At the r2SCAN+rVV10 level, LiPH2 in Fddd shows a pressure derivative of the average refractive index (dn/dP) of 47.93 10⁻³ per GPa, a maximum stress-optic coefficient of 16.9 per TPa, a largest longitudinal-mode acousto-optic figure of merit of 24.11 10⁻¹⁵ s³/kg and a max. Brillouin FOM (n⁷p²/ρv) of 1020.4 10⁻⁹ m² s/kg.